Simulation summary

We ran PET-MAD-S 1.6+D3(BJ) (machine-learned potential) on In3BP2Sb2 (space group Cm) and found that its lowest optical phonon at the zone centre (negative if imaginary) is 36.41 cm⁻¹.

When ScPt2Zn (space group Fm-3m, #225) is calculated with DFT-PBEsol, the lowest optical phonon at the zone centre (negative if imaginary) is 88.32 cm⁻¹.

When Cu2TiF6 (space group P-31m, #162) is calculated with DFT-PBEsol, the lowest optical phonon at the zone centre (negative if imaginary) is 57.72 cm⁻¹.

When Cs2TeCl4I2 (space group I4/m, #87) is calculated with vdW-DF3-opt1, the lowest optical phonon at the zone centre (negative if imaginary) is 19.74 cm⁻¹.

When Li5HF4 (space group C2/m, #12) is calculated with PET-MAD-S 1.6 (machine-learned potential), the lowest optical phonon at the zone centre (negative if imaginary) is 208.6 cm⁻¹.

We ran MACE-MPA-0 (machine-learned potential) on Mn7NiN2 (space group P4/mmm, #123) and found that its lowest optical phonon at the zone centre (negative if imaginary) is 98.05 cm⁻¹.

When YCr3Ni2 (space group P6/mmm, #191) is calculated with PET-OMat-S (machine-learned potential), the lowest optical phonon at the zone centre (negative if imaginary) is 81.20 cm⁻¹.

When Sr2Ni4CuSb3 (space group P-4m2, #115) is calculated with SevenNet-l3i5 (machine-learned potential), the lowest optical phonon at the zone centre (negative if imaginary) is -41.12 cm⁻¹.